{"compound": "V_As–H pair near the Al2O3/In0.5Ga0.5As(001) heterointerface, cation-terminated substrate", "system": "2.0 Å from interface 1 into the In0.5Ga0.5As, whose upper (001) face is cation-terminated and abuts Al2O3", "method": "TASK", "remark": "one site in one model; one charge is only metastable; the passivant doesn't stay bonded at the defect; includes a wider rearrangement of the stack; its depth differs with its charge; the same calculation in HSE06 missed its lab check", "thermodynamic charge-state transition energy (+4/+2) from the valence band top of In0.5Ga0.5As [eV]": -0.56, "thermodynamic charge-state transition energy (+2/0) from the valence band top of In0.5Ga0.5As [eV]": -0.16, "thermodynamic charge-state transition energy (+1/0) from the valence band top of In0.5Ga0.5As [eV]": -0.62}